First-principles data

## NHN* → NH* + N* on Rh(100)
rev-vdW-DF2 results
remark: not checked against measurements
reaction energy (each species adsorbed separately): -0.95 eV

## bare TiN(100) surface, ordered monolayer of the thiol C6H5F9S (R-SH → RS* + ½ H2, R = 1H,1H,2H,2H-perfluorohexyl)
r2SCAN+rVV10 on rev-vdW-DF2 geometries results
remark: not checked against measurements; a small difference, which magnifies errors
reaction energy per added molecule (on going from 2.80 to 3.20 per nm², negative if favourable): -2.0 eV
reaction energy per added molecule (on going from 3.20 to 3.74 per nm², negative if favourable): -1.4 eV

## freestanding HfO2 membrane with (110) faces and 8 cation layers, derived from the polar oIII polymorph (Pca2_1), polar axis c, with 3 × (O replaced by NH) on each face per 36 Å² cell
one-shot HSE06 on r2SCAN+rVV10 orbitals and geometries results
remark: not checked against measurements; sensitive to the arrangement of H
change in ionisation energy from the bare film (from the bulk band edge, mean of both faces): -0.03 eV

## the reaction TaBr5(g) + 9/2 SiH2Cl2(g) → TaSi2(s) + 5/2 SiBr2(g) + 9 HCl(g)
ωB97M(2) with measured sublimation enthalpies and rev-vdW-DF2's formation energy of the solid results
remark: the same calculation in ωB97M-V missed its lab check
reaction enthalpy at 298 K: 8.93 eV

## carbon (C) (Fd-3m, #227), nearest-neighbor Ge_C–O_C pair, charge -1, spin 1/2, about C1 symmetry, nucleus: C with 1 O at 1.31 Å and 3 C at 1.50 to 1.53 Å, 3.03 Å from the atom with the most spin
hybrid DFT (HSE06) results
principal ¹³C hyperfine value (smallest in size): 21.8 MHz
principal ¹³C hyperfine value (middle in size): 22.2 MHz
principal ¹³C hyperfine value (largest in size): 35.9 MHz
core-polarization part of the isotropic ¹³C hyperfine coupling: -3.82 MHz

## Si2CN4 (Aea2), Fe on C's site
hybrid DFT (HSE06) results
distance from the Fe atom to its nearest neighbour, N (charge -3): 1.78 Å
displacement of the Fe atom from the lattice site (charge -3): 1.23 Å

## SiO2/Si0.75Ge0.25(001) stack with the Si0.75Ge0.25 coherently strained to silicon, O atom (bonded to 2 Si at 1.60 Å with an angle of 164°; 5.5 Å from the defect's centre; 3.6 Å into the amorphous SiO2 from the interface) at interstitial H (charge +1; 4.8 Å into the amorphous SiO2 from the interface) in a stack
r2SCAN ΔSCF on HSE06 geometries results
remark: atoms' shifts narrowly missed their lab check; one small model of the interface; the alloy is an ordered stand-in
core-level O 1s binding-energy shift (relative to the same atom without the defect): 0.53 eV

## clean Re(0001) single-crystal surface, ordered monolayer of the amine C12H27N (R-NH2 → RNH2*, R = dodecyl), 5.08 molecules per nm², 1 per cell
rev-vdW-DF2 results
number of gauche bonds in the tails: 0 per cell
mean number of bonds to the surface: 1 per molecule
bond length from the molecule's N to the surface's Re: 2.32 Å

## bare TiO2(110) in the rutile structure, ordered monolayer of the carboxylic acid C12H25NO2 (R-COOH → RCOO* + H*, R = 11-aminoundecyl, H* on a surface anion), 2.61 molecules per nm², 1 per cell
rev-vdW-DF2 results
remark: this kind of calculation missed its lab check; sensitive to the slab's thickness; such changes were mostly too negative
change in work function on coating (the step in the vacuum level, with no band bending): -1.98 eV

## aqueous cleavage of the Ge-Ge bond of Ge(OGeH3)3-GeH3 (a cluster model of germanium under its native oxide) by F⁻, 3 further explicit waters, etchant at 1 mol/L, associative path
ωB97M-V/SMD//B3LYP-D4 results
remark: this method missed its lab check
electronic energy of the reactant complex relative to the separated reactants: -43.8 kJ/mol
electronic energy of the first transition state relative to the separated reactants (Ge-F forms): -29.5 kJ/mol
electronic energy of the first intermediate relative to the separated reactants (adduct): -43.0 kJ/mol
electronic energy of the second intermediate relative to the separated reactants (with the bond broken and a new group on the center): 54.6 kJ/mol
electronic energy of the third intermediate relative to the separated reactants (with the bond broken and a new group on the center): 38.0 kJ/mol
electronic energy of the fourth transition state relative to the separated reactants (H transfer): 56.8 kJ/mol

## titanium aluminide (TiAl) (P4/mmm, #123), cleavage along the (100) plane, L10 structure, cut between atomic planes 1.99 Å apart, with Ti and Al outermost on both sides
r2SCAN+rVV10 on r2SCAN geometries results
remark: not checked against measurements; r2SCAN probably overstates the clean faces' magnetism
relaxed work of separation (both faces together, in the 1×1 cell): 3.78 J/m²
rigid work of separation (both faces together, unrelaxed): 3.81 J/m²
peak traction (in rigid separation, estimated at r2SCAN's peak opening): 23.2 GPa

## the aqueous cleavage of the Zn-O bond of Zn(OH)(H2O)2-OGa(OH)2(H2O) (a cluster model of an oxide of In, Ga, Zn or Sn, such as IGZO or ITO) by HF with H3O⁺, 3 further explicit waters, etchant at 1 mol/L, its parts already together, an alternative to the lowest path found, a path on which the metal first binds the new group
PBE0-D3(BJ)/SMD//B3LYP-D4 results
remark: this method missed its lab check; the metal has fewer neighbors than in many solids, so may react far more easily than its film; the metal may hold too few waters; ωB97M-V's barriers on metals are below measured ones; forms with a further bridge, which can be much lower, were left out
Gibbs energy barrier at 25 °C (largest rise from the reactants or any minimum reached first): 30.7 kJ/mol

## BN (F-43m), C on B's site next to interstitial H, charge +1, spin 1/2, about C3v symmetry, nucleus: N with 4 B at 1.53 to 1.57 Å, 3.69 Å from the atom with the most spin, mean of 3 alike
r2SCAN on HSE06 geometries results
remark: in a test radical the isotropic part was over 25% off the all-electron value
isotropic ¹⁴N hyperfine coupling a: 3.71 MHz
axial ¹⁴N hyperfine coupling b (A∥ = a + 2b): 0.51 MHz

## Si2H6* → 2 SiH3* at the Si-terminated NbSi2(10-12) surface covered beforehand by 7.8 CH3 per square nanometre, 1.53 nm² cell
rev-vdW-DF2 results
remark: not checked against measurements; the surface itself rearranges; an adsorbed state may be short-lived; it may split as it lands; the layer rearranges into a higher form than its reference, and a lower one may exist; may include a further rebuilding of the surface
reaction energy (each species adsorbed separately): -0.62 eV

## ruthenium aluminide (RuAl) (Pm-3m, #221), decohesion at a (110) layer of aluminum atoms substituting for ruthenium, 1.99 Al per nm² or 1 per 4 primitive cells of the plane, neutral cell, cut between atomic planes 2.11 Å apart, with Ru and Al outermost on both sides
PBEsol on rescaled r2SCAN geometries results
remark: not checked against measurements; may be of another magnetic state
change in the relaxed work of separation per Al atom (its segregation energy from the crystal to the new surface, negative if it embrittles): -1.17 eV
relative change in the relaxed work of separation (from the pure crystal's): -7.4 %
relaxed work of separation (both faces together): 4.69 J/m²

## monoclinic zirconia, nearest-neighbor Cl_O–Sr_Zr pair, charge -2, spin 1/2, on the O site with 3 Zr at a mean 2.09 Å, about C1 symmetry, nucleus: O with 4 Zr at 2.13 to 2.23 Å, 2.15 Å from the atom with the most spin
DD-PBE0 on HSE06 geometries results
isotropic ¹⁷O hyperfine coupling a: 0.07 MHz
axial ¹⁷O hyperfine coupling b (A∥ = a + 2b): -2.93 MHz
quadrupole coupling eQVzz/h of ¹⁷O: -1.05 MHz
net spin on the atom (in its Voronoi cell): 0.040 electrons